We ran DFT-LDA on trigonal Ag3HfRh8 (P3m1) (remark: doubtful: it includes the strain energy of another functional's geometry) and found that its heat of formation is 0.02 eV/atom.
We ran GGA-PBEsol on orthorhombic CoCu2Se3 (Pmmn) and found that its DOS near E_F (about ±0.4 eV) is 0.689 states/eV per atom.
When BaSb4 (P21/c) (on the lattice of CaSb4) is calculated with GGA-PBEsol, the mean NN distance is 2.893 Å and the avg. NN distance at the Ba site (6 neighbors) is 3.335 Å.
When tetragonal Hg2SSe (P-4m2) is calculated with SCAN+rVV10, the mean atomic volume is 27.1 A^3/atom.
We ran HSEsol on monoclinic CaI4Tl2 (C2/m) and found that its CBM effective mass is 0.41 m_0.
We ran HSE on rhombohedral Ga4Pd3Pt (R3) and found that its computed band gap E_g is 0.00 eV.
When orthorhombic BrClSr (Cmmm) is calculated with HSE06@PBE, the computed band gap E_g is 6.04 eV.
We ran r²SCAN on monoclinic Ag3Al2CoCu6 (Cm) and found that its net magnetic moment μ is 0.16 μB per atom.